* gaseous AsH(OMe), name: hydrido(methoxo)arsenic: binary-encounter-Bethe (BEB) theory on G0W0 levels//ωB97X-D3(BJ) (remark: this method missed its lab check) peak total electron-impact ionisation cross-section 9.17 Å²
* SiCl adsorbed on a silicon-terminated NbSi2(10-12) slab precovered with 3.9 nitrogen atoms per nm², 1.53 nm² cell: rev-vdW-DF2 (remark: the surface itself rearranges; the layer has a lower arrangement that the search missed; the search may have missed a lower arrangement of the layer) net Bader charge of the adsorbate -0.24 e, work-function difference between the surface with and without the adsorbate 0.13 eV, highest harmonic vibrational frequency of the adsorbate 538 cm⁻¹